C12H10CdCl2N2O6 (space group P21/c) / r2SCAN+rVV10 shifted to the HSE06 gap / RI at 589 nm (vibration direction 51° from a): 1.66 / n_b(589 nm): 1.72 / index of refraction at 589 nm for light polarized 36° from the c-axis: 1.89